DFT results

Compound	Space group	Functional	Remark	Formation enthalpy [eV per atom]
rhombohedral Zn8SeTe7	R3m	DFT-HSE06	doubtful: it includes the strain energy of another functional's geometry	-0.63
rhombohedral LaZnSbS	R-3m	DFT-PBEsol	-	-1.13